Simulation summary

Within binary-encounter-Bethe (BEB) theory on Hartree-Fock orbitals with an ωB97M-V threshold, gaseous Me2O (name: dimethyl ether) (remark: not checked against measurements) is found to have a total ionisation cross section σ_ion for 12 eV electrons of 0.189 Å², a total ionisation cross section σ_ion for 15 eV electrons of 0.607 Å², a total ionisation cross section σ_ion for 20 eV electrons of 1.96 Å², a total ionisation cross section σ_ion for 30 eV electrons of 4.34 Å², a total ionisation cross section σ_ion for 50 eV electrons of 6.56 Å² and a total ionisation cross section σ_ion for 70 eV electrons of 7.19 Å². gaseous ZnCl2(NMe3) (name: dichloro(trimethylamine)zinc) was studied in binary-encounter-Bethe (BEB) theory on Hartree-Fock orbitals with an ωB97M-V threshold (remark: not checked against measurements), where its total ionisation cross section σ_ion for 12 eV electrons equals 0.736 Å², its total ionisation cross section σ_ion for 15 eV electrons equals 2.73 Å², its total ionisation cross section σ_ion for 20 eV electrons equals 6.73 Å², its total ionisation cross section σ_ion for 30 eV electrons equals 12.7 Å², its total ionisation cross section σ_ion for 50 eV electrons equals 17.9 Å² and its total ionisation cross section σ_ion for 70 eV electrons equals 19.1 Å².